clean Ta(110), inhibitor layer of aniline (bound by aniline → C6H6N* + ½ H2), supercell area of 1.23 nm² / r²SCAN+rVV10 (remark: this method missed its lab check on layers' densities and losses) / saturation coverage (until sites run out or further molecules gain over 2.0 eV less than the first) 2.4 molecules per nm²
clean TiN(100) surface, full inhibitor layer of 1,3-diisopropylimidazol-2-ylidene (bound by IiPr → C9H15N2* + ½ H2), 1.7 molecules per nm² in a 1.78 nm² surface cell / r²SCAN+rVV10 (remark: its electronic state is in doubt) / work function 2.09 eV
bare Ru(0001), reaction [C5H14NSi]* + Cu(hfac)2 → hfac* + [C5H14NSi]Cu(hfac)* (Cu(hfac)2 = bis(hexafluoroacetylacetonato)copper) at a full inhibitor layer of (dimethylamino)trimethylsilane (bound by SiMe3(NMe2) → SiC5H14N* + ½ H2; 1.9 per nm²), 1.57 nm² cell, gas at 10 Pa / transition-state theory on rev-vdW-DF2//r²SCAN+rVV10 (remark: not checked against measurements; from a constrained structure, not a true saddle; the adsorbed precursor is ionized, so this holds only at about one per cell; with estimated vibrations) / log10 of the rate constant of the reaction from the adsorbed state in s⁻¹ (250 °C) 2.3
O-Ru(EtCp)*-modified a-SiO2 (4.1 OH per square nanometre), the chemisorbed product of O-H* + Ru(EtCp)(NC4H4) → O-Ru(EtCp)* + pyrrole, H2 adsorbed, 1.45 nm² surface unit cell, gas-phase pressure of 10 Pa / transition-state theory on r²SCAN+rVV10 (remark: not checked against measurements; one patch of a glass that a learned potential made; the precursor's own reaction is doubtful; the slab has a lower form) / log10 of the equilibrium fractional coverage by the intact molecule, ignoring reactions (250 °C) -6.5
clean W(110), reaction [C3H5O]* + Hf(NMe2)4 → NMe2* + [C3H5O]Hf(NMe2)3* (Hf(NMe2)4 = tetrakis(dimethylamido)hafnium) at a full inhibitor layer of acetone (bound by acetone → C3H5O* + ½ H2; 4.7 per nm²), less one molecule per cell,, 1.48 nm² surface unit cell, gas-phase pressure of 10 Pa / transition-state theory on r²SCAN+rVV10 (remark: not checked against measurements; an unconfirmed saddle; with estimated vibrations) / log10 of the prefactor of the reaction from the adsorbed state in s⁻¹ (250 °C) 8.5 / log10 of the rate constant of the reaction from the adsorbed state in s⁻¹ (250 °C) -7.9
clean Cu(111), hydridodimethylaluminium adsorbed on a full inhibitor layer of aniline (bound by aniline → C6H6N* + ½ H2; 5.4 per nm²), less one molecule per cell,, 1.48 nm² surface unit cell, gas-phase pressure of 10 Pa / transition-state theory on optB88-vdW//r²SCAN+rVV10 (remark: not checked against measurements; with estimated vibrations) / log10 of the equilibrium fractional coverage by the intact molecule, ignoring reactions (250 °C) -6.1
a-HfO2 (6.7 OH/nm²), bis(cyclopentadienyl)cobalt adsorbed, 1.19 nm² surface unit cell, gas-phase pressure of 10 Pa / transition-state theory on r²SCAN+rVV10 (remark: not checked against measurements; one patch of a glass that a learned potential made) / log10 of the equilibrium fractional coverage by the intact molecule, ignoring reactions (250 °C) -3.8
wurtzite-type CoO(0001) surface with a bridging OH coverage of 5.7 nm⁻² (model of the native oxide of Co), H2O adsorbed on a full inhibitor layer of butylphosphonic acid (bound by BuPO3H2 → PC4H10O3* + H*; 2.8 per nm²), supercell area of 1.40 nm² / r²SCAN+rVV10 (remark: includes a rearrangement of the surface) / shortest distance from the molecule's O to the surface's Co 2.14 Å / shortest distance from the molecule's H to the surface's O 1.82 Å / shortest distance from the molecule's O to the surface's H 2.12 Å / net Bader charge of the adsorbed molecule 0.02 e